First-principles data

Crystal; Space group; Case; Functional; Remark; Result
Mo4SSeTe6; Cm; neutral Te_Mo center (site 3 of 4), supercell size: 24 atoms, reference: pure elements; LDA; doubtful: it includes the strain energy of another functional's geometry; defect formation energy 3.1 eV
BaPdP; P-6m2; (11-20) slab, 4.2 Å thick; HSE06; -; calculated band gap 0.0 eV
Sn5Se6; C2/m; In substituting for Sn (site 3 of 3), 5% In; r2SCAN; -; "lattice constant a 7.191 Å; lattice constant b 12.48 Å; lattice constant c 7.183 Å; mean distance from the doped site to its 6 nearest neighbours 2.819 Å; change in volume per atom -0.057 %"
In5P4Sb; I-4m2; -; PBEsol; -; bulk modulus 60 GPa
ScGaAl; Pnma; (001) surface, 7.9 Å film; HSE06; -; work function 3.3 eV
Lu3AlN; Pm-3m; -; r2SCAN; doubtful: two programs disagree under PBEsol; extinction coefficient at 589 nm 3.094
LiCuZnHfS4; P222; -; r2SCAN; -; "shear modulus (Hill average) 19.70 GPa; Young's modulus (Hill average) 53.36 GPa; highest zone-centre vibration of the computed cell 384.9 cm⁻¹; energy of mixing from Cu2ZnHfS4 and Li2ZnHfS4 in the P-42m structure 4.923 meV/atom; Poisson's ratio (Hill average) 0.354; longitudinal speed of sound in a polycrystal 4.407 km/s"
GdPt2In; P63/mmc; -; HSE06; -; net moment 1.8 μB/atom
Ba2SrMg3O6; C2; -; r2SCAN; -; energy of formation -2.8 eV/atom
BaPd6Ge4; P-6m2; Zn substituting for Ge (9-fold site), 1 in 12; r2SCAN+rVV10; -; density of states within about 0.4 eV of the Fermi level 0.383 states/eV per atom
Sr2CuNi3Sb4; C222; Co_Ni center (5-fold site), on 1 of 9 sublattice sites; HSE06; -; substitution energy 1.1 eV
MgSbSe2I; C2/m; -; PET-OMat-S (machine-learned potential); -; bulk modulus 23 GPa